DFT results

Task: estimate the r2SCAN result for Zr₇NbNi (No. 42) (remark: doubtful: the cell and its end members may not have kept one structure).
Answer: formation energy referenced to the I4/mmm phases of Zr₈Ni and Nb₈Ni 46.97 meV per atom

Q: What does r2SCAN+rVV10 give for Zr₄Nb₄Ni (No. 139) (remark: doubtful: it includes the strain energy of another functional's geometry)?
A: The formation energy referenced to the I4/mmm phases of Zr₈Ni and Nb₈Ni is 129.4 meV per atom.